Formula; System; Functional; Formation energy in the +1 charge state with the Fermi level at the valence band maximum [eV]; Formation energy in the 0 charge state with the Fermi level at the valence band maximum [eV]; Formation energy in the -1 charge state with the Fermi level at the valence band maximum [eV]
3R-MoTe2; Re(Mo) defect, in the growth that favours it most; r2SCAN+rVV10 with HSE06 band edges; 0.17; 1.05; 2.38